Computed values

With r2SCAN, we obtain for orthorhombic W-Pt-Ag-Au compound W2Pt2AgAu (Imma) a density of electronic states g(E) within roughly 0.4 eV on either side of the Fermi level of 0.405 states/eV per atom.

With OFR2, we obtain for Nb3WSeTe7 (R3m) a density of electronic states g(E) within roughly 0.4 eV on either side of the Fermi level of 0.614 states/eV per atom.

Calculations on orthorhombic Pt-Co-Al compound PtCo5Al6 (Cmmm) (on the lattice of PtRu5Al6) with PBEsol yield a density of electronic states g(E) within roughly 0.4 eV on either side of the Fermi level of 0.553 states/eV per atom, a degree of spin polarisation around EF of 19.35 % and a largest on-site spin moment of 0.475 μ_B.

Calculations on Ti8CoPd3 (P4/mmm) (+3% biaxial strain in the (110) plane, other dimensions held) with r2SCAN yield a density of electronic states g(E) within roughly 0.4 eV on either side of the Fermi level of 0.757 states/eV per atom, a degree of spin polarisation around EF of 2.48 % and a largest on-site spin moment of 1.310 μ_B.

Calculations on Fe3PtNi12 (P4/mmm) with optB88-vdW yield a density of electronic states g(E) within roughly 0.4 eV on either side of the Fermi level of 1.071 states/eV per atom, a degree of spin polarisation around EF of -50.50 % and a largest on-site spin moment of 2.834 μ_B.

Calculations on rhombohedral Ta4MoSSe9 (R3m) with r2SCAN yield a density of electronic states g(E) within roughly 0.4 eV on either side of the Fermi level of 0.512 states/eV per atom.

Calculations on MnAl2Ge (Cmcm) (spins ferromagnetic) with PBEsol+SOC yield a density of electronic states g(E) within roughly 0.4 eV on either side of the Fermi level of 0.480 states/eV per atom, a largest on-site spin moment of 0.418 μ_B and a magnitude of the largest atomic orbital magnetic moment of 0.004 μ_B.

With r2SCAN, we obtain for Fe6In2SnPb3 (Imm2) (at 9 GPa) (remark: not the ground state) a density of electronic states g(E) within roughly 0.4 eV on either side of the Fermi level of 0.488 states/eV per atom, a degree of spin polarisation around EF of -26.35 % and a largest on-site spin moment of 2.468 μ_B.

Calculations on FeO2I (C2/m) with optPBE-vdW yield a density of electronic states g(E) within roughly 0.4 eV on either side of the Fermi level of 0.683 states/eV per atom and a largest on-site spin moment of 3.642 μ_B.

Calculations on orthorhombic TaW3S4Se4 (Imm2) with MS0 yield a density of electronic states g(E) within roughly 0.4 eV on either side of the Fermi level of 0.275 states/eV per atom.

With SG4, we obtain for hexagonal neodymium rhodium germanide (NdRh6Ge4) (P-6m2) (at 16 GPa) a density of electronic states g(E) within roughly 0.4 eV on either side of the Fermi level of 0.376 states/eV per atom.

Calculations on orthorhombic tin cadmium selenide (SnCd3Se4) (Pmmm) with r2SCAN yield a density of electronic states g(E) within roughly 0.4 eV on either side of the Fermi level of 0.119 states/eV per atom and an energy per atom referenced to the I4/mmm atomic arrangement of -1.420 meV/atom.

Calculations on orthorhombic VSi2C3 (Cmc21) (Cmc21 order with 44% unlike pairs) with MN15-L yield a density of electronic states g(E) within roughly 0.4 eV on either side of the Fermi level of 0.236 states/eV per atom, a degree of spin polarisation around EF of 99.81 % and a largest on-site spin moment of 1.057 μ_B.

Calculations on hexagonal Sr-Ir-In compound SrIr2In9 (P6/mmm) (+1.2% biaxial strain in the (11-20) plane) with LDA yield a density of electronic states g(E) within roughly 0.4 eV on either side of the Fermi level of 0.333 states/eV per atom.

Calculations on Sc5Co4Sb (P4/mmm) (no spin) with r2SCAN yield a density of electronic states g(E) within roughly 0.4 eV on either side of the Fermi level of 0.501 states/eV per atom and a total energy with respect to the ferromagnetically initialised solution of 162.9 meV per Co atom.

With HISS, we obtain for orthorhombic lanthanum yttrium oxide (LaY2O4) (Cmcm) (+1.5% biaxial strain in the (001) plane) (remark: doubtful: the average over energy may be far from the value at the Fermi level itself, and can even change the other way) a density of electronic states g(E) within roughly 0.4 eV on either side of the Fermi level of 0.140 states/eV per atom.